DFT results

amorphous In-Ga oxide (In:Ga = 3:1), In atom (bonded to 5 O; 2.75 Å from the defect) at interstitial H (charge +1; as a hydroxyl; nearest metals Ga at 2.4 Å, In at 2.6 Å, In at 2.7 Å, In at 2.8 Å and In at 3.1 Å)
functional: LAK on r2SCAN geometries
remark: such values missed their lab check, which had only other elements; a learned potential made the glass
nuclear quadrupole interaction constant C_Q(¹¹⁵In): 235 MHz

non-crystalline In-Zn oxide of metal composition In:Zn = 2:1, In atom (bonded to 5 O at 2.09 to 2.25 Å), pristine structure from quench run 8
functional: r2SCAN meta-GGA
remark: such values missed their lab check, which had only other elements; a learned potential made the glass; the sign means little, as η is near 1
nuclear quadrupole interaction constant C_Q(¹¹⁵In): -219 MHz
asymmetry parameter η of the electric field gradient tensor: 0.96

non-crystalline In-Zn oxide of metal composition In:Zn = 5:1, In atom (bonded to 6 O at 2.07 to 2.63 Å), pristine structure from quench run 4
functional: r2SCAN meta-GGA
remark: such values missed their lab check, which had only other elements; a learned potential made the glass
nuclear quadrupole interaction constant C_Q(¹¹⁵In): -320 MHz
asymmetry parameter η of the electric field gradient tensor: 0.30

a-InGaZnO (In:Ga:Zn = 3:1:1), In atom (bonded to 6 O; 3.62 Å from the defect) at an O vacancy with one H 2.8 Å away (charge -1; as H on metal; the missing O was bonded to 3 In and 1 Ga; the metals nearest to the vacant site are Ga at 1.4 Å, In at 2.0 Å, In at 2.5 Å, In at 3.6 Å and Ga at 3.9 Å)
functional: HSE06 on r2SCAN geometries
remark: such values missed their lab check, which had only other elements; a learned potential made the glass; metals trap two of the electrons, and in HSE06 such forms are almost never as stable as charge +1
nuclear quadrupole interaction constant C_Q(¹¹⁵In): -118 MHz

non-crystalline In-Ga oxide of metal composition In:Ga = 2:1, In atom (bonded to 6 O; 3.71 Å from the defect) at interstitial H (charge -1; as H on metal; nearest metals In at 1.9 Å, In at 1.9 Å, Ga at 2.3 Å, In at 3.2 Å and Ga at 3.3 Å)
functional: LAK on r2SCAN geometries
remark: such values missed their lab check, which had only other elements; a learned potential made the glass; usually not the lowest form at this charge
nuclear quadrupole interaction constant C_Q(¹¹⁵In): -74 MHz